Q: What does B3LYP-D4/C-PCM give for intermediate 2 of Sc-O bond cleavage of ScF2(H2O)-OSc(OH)2(H2O), a cluster model of Sc2O3, by H2O2 in water with the O-O bond of H2O2 kept intact (3 further explicit waters, etchant at 1 mol/L, a path on which the metal first binds the new group; at this point: with the bond whole and a new group other than water on the metal)?
A: The interatomic distance r(Sc-O) for the bond to the departing group is 2.093 Å.

Task: estimate the optB86b-vdW on r²SCAN geometries result for interstitial vanadium diffusion in pentatitanium trisilicide (Ti5Si3) (space group P6_3/mcm) (remark: not checked against measurements).
Answer: activation energy for migration in the [001] direction 0.40 eV, migration barrier in all three dimensions 2.24 eV and formation energy of the highest transition state for V migration, referenced to bulk V 2.65 eV

Task: estimate the DFT (r2SCAN) result for the 102 O atoms in a-GaZnO (Ga:Zn = 5:1) (non-defective cell, melt-quench realization 3) (remark: not checked against measurements; a learned potential made the glass).
Answer: rms deviation of per-atom initial-state O 1s shifts from their mean 0.39 eV, min. O 1s ΔE_B (initial state, vs. mean) -0.99 eV and max. initial-state O 1s BE shift (vs. the mean of these O atoms) 0.97 eV

Q: What does HSE06 on r²SCAN geometries give for an H atom (neighbours Zn at 1.72 Å (which has 3 O), Zn at 1.75 Å (3 O); nearest O at 2.71 and 2.80 Å) at an O vacancy holding two H (charge 0; as two H on metals; the missing O was bonded to 1 Ga and 3 Zn; nearest metals Zn at 1.7 Å, Zn at 2.0 Å, Ga at 2.3 Å, Zn at 2.9 Å and Ga at 3.2 Å) in amorphous indium gallium zinc oxide with an atomic ratio of In:Ga:Zn = 1:3:2 (remark: such values missed their lab check, which had only other elements; a learned potential made the glass)?
A: The ²H quadrupolar coupling constant (C_Q) is -0.040 MHz and the EFG asymmetry parameter η is 0.87.

Task: estimate the r²SCAN+rVV10 on rev-vdW-DF2 geometries result for an ordered monolayer of the thiol C10H5F17S (R-SH → RS* + H*, R = 1H,1H,2H,2H-perfluorodecyl, H* on a surface anion) on bare GaN(10-10) surface (grafting density 2.03 molecules/nm², 1 per simulation cell) (remark: not checked against measurements).
Answer: SAM formation energy per molecule vs the unfunctionalized surface and gas-phase precursor (negative if exothermic) -3.85 eV

Task: estimate the DFT (r2SCAN) result for rock salt AlN with Be on 8.33% of the cation sites and Ge on 8.33% of the cation sites (stress-free, one quasi-random Al40Be4Ge4N48 cell) (remark: the same calculation in HSE06 missed its lab check).
Answer: calculated energy band gap (counting any defect levels) 3.5 eV

Task: estimate the DFT (r2SCAN) result for the aluminum-hydrogen pair (Al_Ge–H_i) in rutile germanium dioxide (charge 0, C1 symmetry, local vibrational mode: the 2nd highest of 4, a bend or wag of H across its bond to O).
Answer: Δω_harm (H→D at the defect) -343.6 cm-1, H/D wavenumber ratio in the harmonic approximation on deuteration of the defect 1.373 and change in harmonic vibrational frequency on ¹⁸O labelling of one ¹⁶O lying 0.98 Å from the H of the defect -1.7 cm-1

Task: estimate the r²SCAN ΔSCF on HSE06 geometries result for a Ga atom (bonded to 3 O at 1.97 to 2.15 Å and 2 Sb at 2.68 to 2.73 Å; 0.5 Å into the GaSb from the interface) in a stack of Ga-terminated GaSb(001)/Al2O3 heterostructure (remark: atoms' shifts narrowly missed their lab check; one small model of the interface).
Answer: Ga 2p BE shift (reference: mean peak position inside the GaSb) 0.74 eV

Task: estimate the transition-state theory with Eckart tunneling on PW6B95-D3(BJ)//ωB97X-D3(BJ) result for the protonolysis reaction SiH2I2(g) + CH3C(O)OH(g) → SiH2IOC(CH3)(O)(g) + HI(g) (remark: the same calculation in ωB97M-V missed its lab check on rates).
Answer: log10 k at 100 °C (high-pressure limit, k in cm³ molecule⁻¹ s⁻¹) -22.0, log10 k at 200 °C (high-pressure limit, k in cm³ molecule⁻¹ s⁻¹) -20.5, log10 k at 300 °C (high-pressure limit, k in cm³ molecule⁻¹ s⁻¹) -19.6 and log10 k at 400 °C (high-pressure limit, k in cm³ molecule⁻¹ s⁻¹) -18.9

Q: What does optB86b-vdW on r²SCAN geometries give for Mn_i diffusion in tantalum (Ta) (space group P4_2/mnm) (remark: not checked against measurements)?
A: The formation energy of the highest transition state for Mn migration, referenced to bulk Mn is 2.85 eV.

Q: What does DFT (r2SCAN) give for a Ga atom (bonded to 4 O; 3.65 Å from the defect) at an O vacancy (charge +2; the missing O was bonded to 2 In and 1 Ga; nearest metals Ga at 2.0 Å, In at 2.4 Å, In at 2.4 Å, Zn at 3.1 Å and Ga at 3.3 Å) in amorphous indium gallium zinc oxide with an atomic ratio of In:Ga:Zn = 2:1:2 (remark: not checked against measurements; a learned potential made the glass; without the cell's charged background, about 0.2 eV higher per unit of positive charge; with the core hole its sign may differ)?
A: The initial-state Ga 1s core-level binding energy shift relative to the Ga average in the defect-free film is -0.44 eV and the change in the atom's initial-state Ga 1s binding energy on introducing the defect is 0.17 eV.

Q: What does r²SCAN+rVV10 give for an unsupported w-AlN(0001) film (P6_3mc, 7 cation layers) (2×2 supercell, 3 OH⁻ added on the face P points toward and 3 H⁺ on the opposite face, 1 substitutional Lu_Al per 33 Å² in the outermost cation layer of the face P points toward) (remark: not checked against measurements; includes a lasting rearrangement of the host)?
A: The average bond-vector distortion on doping, cation layer 1 counted from the P⁺ face is 0.65 Å, the average bond-vector distortion on doping, cation layer 2 counted from the P⁺ face is 0.14 Å, the average bond-vector distortion on doping, cation layer 3 counted from the P⁺ face is 0.04 Å, the average bond-vector distortion on doping, cation layer 4 counted from the P⁺ face is 0.01 Å, the average bond-vector distortion on doping, cation layer 5 counted from the P⁺ face is 0.00 Å and the average bond-vector distortion on doping, cation layer 6 counted from the P⁺ face is 0.00 Å.

Q: What does r²SCAN+rVV10 give for the band of the N-H stretch of hydrogen-bonded NH bonded to two Si (one mode per cell) at the reacting site after the step N-H* + Si(nPr)(OMe)3 → N-Si(nPr)(OMe)2* + MeOH on β-Si3N4(0001) covered with NH2 (6.0 nm⁻²) and NH (6.0 nm⁻²) (simulation cell of 1.5 nm²) (remark: not checked against measurements; the product may have lower forms)?
A: The IR intensity per cell from the dynamic dipole normal to the surface is 50 km/mol.

Q: What does DFT (PBEsol) give for the band of the O-H stretch of hydrogen-bonded OH bonded to In and Zn (one mode per cell) at the reacting site after the step O-H* + O-AlMe2* → (O)2AlMe* + CH4 (earlier: AlMe3 monomer binds at O-H and loses Me as CH4) on amorphous InGaZnO4 with 6.9 OH/nm² (simulation cell of 1.2 nm²) (remark: one small patch, and a learned potential made the glass; another conformer than in r2SCAN+rVV10; the product may have lower forms)?
A: The d_avg of the bonds involved in the stretching mode is 0.990 Å.

Q: What does DFT (r2SCAN) give for interfacial P in coherently matched Ir(111)/Ru(0001) (one solute atom per 0.77 nm², with Ru strained 0.5% and 0.5% to fit a 1:1 surface-cell match at 0° rotation) (remark: not checked against measurements; an idealized interface, with no sites tried inside the Ru)?
A: The segregation energy at the most stable site, relative to a substitutional site in bulk Ir (negative = favorable segregation) is -0.06 eV.

Q: What does RPBE//r²SCAN+rVV10 give for the etch step (*NH)SiF2(CH3) + HCl(g) → *NH2 + SiClF2(CH3)(g) (HCl breaking the last Si-N back bond) on α-cristobalite SiO2(101) with 4.9 single silanols per nm² (1.63 nm² cell) (remark: not checked against measurements)?
A: The reactant adsorption energy (negative if bound) is 0.07 eV, the energy of the separated products relative to the separated reactants is -0.35 eV, the overall reaction energy at the best site identified (reactants and products both separated) is -0.39 eV, the relative energy of the adsorbed product state (separated reactants = 0) is -0.27 eV and the desorption energy E_des of the volatile product is -0.08 eV.

Q: What does HSE06+D3(BJ) give for interstitial oxygen near the interface between amorphous HfO2 and monolayer MoS2 (0.0 Å into the monolayer MoS2 from interface 2, bonded to 1 Hf + 1 S at charge 0, bonded to 1 Hf + 1 S at charge -2) (remark: one site in one model)?
A: The net spin moment of the cell at charge -2 is 0.00 Bohr magnetons, the nearest-neighbor distance of the O atom, to S, charge state -2 is 1.637 Å and the IAO atomic charge of O for the defect in charge state -2 is -0.80 e.

Task: estimate the binary-encounter-Bethe (BEB) theory on G0W0 levels//ωB97X-D3(BJ) result for gaseous SnMe3Et (name: ethyltrimethyltin) (remark: not checked against measurements).
Answer: k_ion (Maxwellian electrons, k_BT = 2 eV) 5.4e-16 m³/s, k_ion (Maxwellian electrons, k_BT = 3 eV) 4.4e-15 m³/s, k_ion (Maxwellian electrons, k_BT = 5 eV) 2.9e-14 m³/s and k_ion (Maxwellian electrons, k_BT = 10 eV) 1.5e-13 m³/s

Task: estimate the r²SCAN+rVV10 result for a single Ru adatom at an A step (with a square microfacet) of Au(111) (remark: this method missed its lab check on metal adatoms; one such structure, met by chance).
Answer: adsorption energy from the free atom, once it has entered or rearranged the surface -4.738 eV

Task: estimate the DD-RSH-CAM result for an oxygen-for-sulfur substitution (O_S) in Zn4SeS3 (space group P-43m) (ordered alloy).
Answer: sole stable charge state 0.00 e

Task: estimate the r²SCAN+rVV10 on rev-vdW-DF2 geometries result for an ordered monolayer of the alcohol C10H5F17O (R-OH → RO* + H*, R = 1H,1H,2H,2H-perfluorodecyl, H* on a surface anion) on bare (001) surface of the monoclinic polymorph of HfO2 (grafting density 1.9 molecules/nm², 1 per simulation cell) (remark: not checked against measurements; the surface may rebuild to a lower form; the reference surface relaxed to a lower form).
Answer: SAM formation energy per molecule vs the unfunctionalized surface and gas-phase precursor (negative if exothermic) -3.39 eV

Task: estimate the RPBE result for one Zn atom adsorbed on two epitaxial Zn monolayers constrained to the in-plane lattice of their Cu(100) substrate (remark: not checked against measurements; a lower route may have been missed; a lower site may have been missed; the adatom is metastable, as it's lower once it enters or rearranges the surface; it may sink or react before it hops; the adatom is partly embedded, or the surface buckles under it; probably depends on the cell's size; the added element's arrangement is assumed).
Answer: ΔE_hop, easy direction 0.085 eV and surface migration energy by the hopping mechanism, second easiest direction 0.139 eV

Task: estimate the r²SCAN+rVV10 result for a single Al adatom on monolayer 1T-SnS2 (remark: this method missed its lab check on metal adatoms; may depend on the cell and k-mesh).
Answer: E_b of the adatom relative to the free atom (negative = bound) -3.734 eV

Task: estimate the r²SCAN+rVV10 result for a neutral N atom on Ge's site in clean Ge(001)-(2×1) under −3.0% biaxial strain (surface supercell of 1.20 nm²) (remark: this method missed its lab check; includes a rearrangement of the surface; may include the trapping of the dopant's carrier).
Answer: segregation energy from layer 9 to layer 2, negative if favorable -1.21 eV and segregation energy from the ninth to the third atomic layer (under a dimer row), negative if favourable -1.25 eV